Simulation summary

compound; space group; system; functional; remark; result; experimental value
Pt6GeSi2; P31m; -; r²SCAN+rVV10; -; density of states N(E) averaged over approximately E_F ± 0.2 eV 0.164 states/eV per atom; -
scandium yttrium aluminum oxide (ScYAl2O6); Fm-3m; -; MACE-MPA-0 (machine-learned potential); -; bulk elastic modulus 202 GPa; -
scandium aluminum phosphide (Sc5Al2P7); C2/m; ε_biax = -2% in the (010) plane; vdW-DF-cx; -; volume per atom 17.3 Å³ per atom; -
L12 PtFe3; -; -; SevenNet-0 (machine-learned potential); -; "polycrystalline longitudinal sound velocity 4.126 km s⁻¹; polycrystalline transverse sound velocity 1.599 km s⁻¹; Debye temperature from elastic constants 229.1 K"; -
Nowotny–Juza CdLiP; -; -; DFT-PBEsol; doubtful; "average ε_∞ 11.32; static refractive index n(0) averaged over directions 3.365"; -
GeTiO3; R-3; -3% (0001) biaxial strain, out-of-plane dimension fixed; MS2; -; hole eff. mass (directional harmonic avg.) 0.549 m0; -
SnGeSi4; C222_1; -; DFT-PBEsol; -; "mass per unit volume 3.730 g/cc; mean nearest-neighbour distance 2.417 Å; cell parameter a 5.658 Å; lattice constant b 16.92 Å; c lattice constant 5.648 Å"; -
AlN; P-6m2; -; HSE06@PBE; -; calculated band gap 1.27 eV; AlN (2H, P63mc): band gap 6.2 eV (direct)
ZrEuO2S; P4/mmm; -; DFT-PBEsol; -; maximum atom-resolved spin moment 6.618 μB; -
hafnium tin oxide (HfSn3O8); Cmmm; P = 4.5 GPa; HSE06@PBE; -; calculated E_g (direct) 2.775 eV; -
C36 Co2Nb; P6_3/mmc; uniaxially strained by +2.4% along [1-100], zero transverse strain; DFT-r2SCAN; -; "mean nearest-neighbour distance 2.490 Å; minimum distance from Co to its nearest neighbors 2.335 Å; largest Co–ligand distance in the first coordination shell 2.422 Å"; -
Li3KGeO4; P-1; ε_biax = -1% in the (001) plane; DFT-PBEsol; -; calculated E_g (direct) 3.649 eV; -